Computed values

According to r2SCAN-D4/SMD//B3LYP-D4, the two-HF pathway for Si–N cleavage of the silicon nitride model cluster Si(NH$_{2}$)$_{3}$-NH$_{2}$ in water (3 extra explicit H2O, [preassociated etchant] = 1 M, associative mechanism) (remark: this method missed its lab check) has a ΔG(separated reactants → product complex) at 25 °C of -128.1 kJ mol⁻¹.
According to r2SCAN+rVV10, vacancy-compensated Fe-doped HfO$_{2}$ in the antipolar Pbca structure, 6.25% Fe on cation sites, 1.56% V_O on O sites (cell and ions relaxed to zero stress, single Hf$_{30}$Fe$_{2}$O$_{63}$ SQS cell) (remark: not checked against measurements) has a ΔE relative to the polar Pca2_1 phase of -13.6 meV per formula unit.
According to B2GP-PLYP-D3(BJ)//ωB97X-D3(BJ), the gas-phase dissociative electron attachment e⁻ + InF3(SMe2) → InF3⁻ + Me2S (remark: not checked against measurements) has a reaction threshold energy from thermochemistry at 0 K of -1.12 eV.
At the optB88-vdW//rev-vdW-DF2 level, CH$_{3}$CH(CH$_{2}$)CH$_{3}$ adsorbed on Al-terminated γ-TiAl(110) (remark: the same calculation in rev-vdW-DF2 missed its lab check) shows a ΔE$_{form}$ (ref. CH$_{4}$(g) and H$_{2}$(g)) of 2.27 eV.
According to r2SCAN, cleavage fracture on (110) planes in MgF$_{2}$ (P4$_{2}$/mnm) (rutile phase, fluorine termination on both faces, cut through a 0.69 Å interlayer gap) has an energy per unit area to pull the two half-crystals rigidly apart by 0.15 Å of 0.092 J/m², an energy per unit area to pull the two half-crystals rigidly apart by 0.3 Å of 0.286 J/m², an energy per unit area to pull the two half-crystals rigidly apart by 0.4 Å of 0.433 J/m², an energy per unit area to pull the two half-crystals rigidly apart by 0.45 Å of 0.507 J/m², an energy per unit area to pull the two half-crystals rigidly apart by 0.6 Å of 0.723 J/m² and an energy per unit area to pull the two half-crystals rigidly apart by 0.8 Å of 0.980 J/m².
At the HSE06 on r2SCAN geometries level, an In atom (with a share of the trapped electrons; neighbours O at 2.17, 2.20, 2.26 and 2.28 Å; nearest metal In at 3.18 Å; 5.02 Å from the defect) at interstitial H (charge -1; as a hydroxyl; nearest metals Zn at 2.5 Å, In at 2.7 Å, In at 2.7 Å, In at 2.9 Å and Ga at 3.1 Å) in a-In–Ga–Zn–O with cation ratio In:Ga:Zn = 4:2:3 (remark: such values missed their lab check, which had only other elements; a learned potential made the glass; it may ionize in a larger cell; metals trap two of the electrons, and in HSE06 such forms are almost never as stable as charge +1) shows a ¹¹⁵In NMR quadrupolar coupling parameter C_Q of 231 MHz and a quadrupolar asymmetry parameter η$_{Q}$ of 0.26.
At the rev-vdW-DF2 level, SiHCl3 adsorbed on Si-terminated HfSi(210) (axes b < c < a) (remark: this method missed its lab check; some starts fell apart, so it may be short-lived) shows an adsorption energy E$_{ads}$ (negative = bound) of -1.71 eV and a formation energy (gas-phase references: HCl, SiH$_{4}$, H$_{2}$) of -4.13 eV.
According to transition-state theory on HSE06-D3(BJ)//r2SCAN+rVV10, the reaction SiH2Cl2(g) → SiHCl2* + H* (dissociative adsorption) at the two atoms of one dimer (bare Si and bare Si) on clean Si(001)-(2×1) under −3.0% biaxial strain (periodic surface cell, 2.22 nm²) (remark: r2SCAN+rVV10 missed its lab check on barriers) has a lg(k/s⁻¹), adsorbed state → TS, at 800 °C of 10.4 and a lg(k/s⁻¹), adsorbed state → TS, at 1000 °C of 10.6.